According to BLYP, ZrHf₂O (space group C2) (remark: doubtful: it includes the strain energy of another functional's geometry) has a Zr₃O–Hf₃O mixing energy (P6322 endmembers as reference) of 3.584 meV atom⁻¹.